Simulation summary

Formula; System; Theory; Remark; ΔE (Pup state minus P_down state) [J/m^2]
a shorted capacitor of polar (Pca21) Hf0.5Zr0.5O2 (111) between Ru(0001) electrodes; 6 cation planes thick, ordered alloy, hcp Ru strained to fit the film, abrupt single-domain model, polarization counted from cubic fluorite, with Mo in place of all the outermost cations and 1 O added for each outermost cation at its top interface; spin-polarized r²SCAN+rVV10 on geometries relaxed without spin; not checked against measurements; -0.82
polar tetragonal (P4mm) PbZr0.5Ti0.5O3(001) slab between the (001) faces of two short-circuited silver electrodes; 16 cation planes thick, ending in (Zr,Ti)O2 below and PbO above, ordered alloy, fcc Ag strained to fit the film, single domain; RPBE on r²SCAN+rVV10 geometries; "not checked against measurements; an interface reacted"; -1.45
short-circuited TiN(111)/Pca2_1-HfO2(001)/TiN(111) heterostructure with each electrode terminated by its Ti plane; 8 cation planes thick, rock-salt TiN strained to fit the film, abrupt single-domain model, polarization counted from cubic fluorite, with 1/2 O removed for each outermost cation at its top interface; spin-polarized r²SCAN+rVV10 on geometries relaxed without spin; not checked against measurements; -0.03
short-circuited TiN(111)/Pca2_1-ZrO2(001)/TiN(111) heterostructure with each electrode terminated by its Ti plane; 8 cation planes thick, rock-salt TiN strained to fit the film, abrupt single-domain model, polarization counted from cubic fluorite, with 1/2 N added for each outermost cation at its top interface; LDA on r²SCAN+rVV10 geometries; not checked against measurements; -0.25
polar tetragonal (P4mm) PbZr0.5Ti0.5O3(001) slab between the (001) faces of two short-circuited vanadium electrodes; 16 cation planes thick, ending in (Zr,Ti)O2 below and PbO above, ordered alloy, bcc V strained to fit the film, single domain; spin-polarized r²SCAN+rVV10 on geometries relaxed without spin; "not checked against measurements; the electrode is strained by up to 5.3%; an interface reacted; an energy is sensitive to spin"; 0.52
shorted FeCAP made of (001)-oriented Pca21 Hf0.5Zr0.5O2 and W(110) electrodes; 8 cation planes thick, ordered alloy, bcc W strained to fit the film, abrupt single-domain model, polarization counted from cubic fluorite, with Mo in place of all the outermost cations and 1 O added for each outermost cation at its top interface; RPBE on r²SCAN+rVV10 geometries; "not checked against measurements; an energy is sensitive to spin"; -0.82
polar orthorhombic Hf0.5Zr0.5O2(111) thin film (space group Pca2_1) with platinum (111) top and bottom electrodes shorted together; 6 cation planes thick, ordered alloy, fcc Pt strained to fit the film, abrupt single-domain model, polarization counted from cubic fluorite, with 1/2 O removed and 1/2 N added for each outermost cation at its top interface; PBEsol with a finer k-mesh on r²SCAN+rVV10 geometries; "not checked against measurements; an electrode reconstructed; an energy is sensitive to the k-mesh"; 0.27
short-circuited TiN(111)/Pca2_1-Hf0.5Zr0.5O2(001)/TiN(111) heterostructure with each electrode terminated by its Ti plane; 8 cation planes thick, ordered alloy, rock-salt TiN strained to fit the film, abrupt single-domain model, polarization counted from cubic fluorite, with La in place of all the outermost cations and 1/2 O removed for each outermost cation at its top interface; PBEsol on r²SCAN+rVV10 geometries; not checked against measurements; -0.24
shorted FeCAP made of (001)-oriented Pca21 HfO2 and W(110) electrodes; 8 cation planes thick, bcc W strained to fit the film, abrupt single-domain model, polarization counted from cubic fluorite, with 1/2 O removed for each outermost cation at its top interface; PBEsol with a finer k-mesh on r²SCAN+rVV10 geometries; not checked against measurements; 0.21